tetragonal ordered MgGa$_{0.5}$Al$_{4.5}$ in P4/mmm, No. 123 was studied in r²SCAN, where its states at the Fermi level per eV per atom of its element (Ga 4s) equals 0.13, its states at the Fermi level per eV per atom of its element (Ga 4p) equals 0.25 and its states at the Fermi level per eV per atom of its element (Al 3p) equals 0.28.
rhombohedral Al$_3$Ag$_3$Mg in R$\bar{3}$, No. 148 was studied in r²SCAN, where its energy of formation equals -0.05 eV/atom.
Within r²SCAN+rVV10, rhombohedral UCuBi$_2$S$_6$ in R3, No. 146 is found to have a net moment of 0.10 μB/atom.
trigonal Cr$_2$LiK$_3$Cl$_9$ in P$\bar{3}$m1, No. 164 was studied in r²SCAN+U, where its electron mass (in the ab plane) equals 0.86 m_e and its electron mass (along c) equals 1.6 m_e.
trigonal MoWCrO$_6$ in P$\bar{3}$1c, No. 163 was studied in r²SCAN+U, where its Curie temperature equals 52 K, its mean field temperature equals 71 K, its Curie Weiss temperature equals 71 K, its magnon bandwidth equals 25 meV, its spin wave stiffness equals 29 meV Å² and its exchange stiffness equals 0.69 pJ/m.
monoclinic SnPdTe$_3$ in P2$_1$/m, No. 11 was studied in r²SCAN+rVV10, where its permittivity at 633 nm (ε1) equals -1.8 and its permittivity at 633 nm (ε2) equals 26.
orthorhombic ZnCa$_2$Sr in Pnma, No. 62 was studied in r²SCAN, where its nearest neighbours (Ca–Zn) equals 3.12 Å and its nearest neighbours (Sr–Zn) equals 3.25 Å.
Within r²SCAN, orthorhombic Ga$_3$HfSc in Cmcm, No. 63 is found to have a permittivity at 633 nm (ε1) of 4.5 and a permittivity at 633 nm (ε2) of 17.